DFT results

Task: estimate the r2SCAN result for Ca2WTeO8 (I-4) ((100) biaxial strain, ε = -2%).
Answer: energy difference ΔE with respect to the unstrained lattice 5.212 meV/atom and mean biaxial stress (tension positive) -2.674 GPa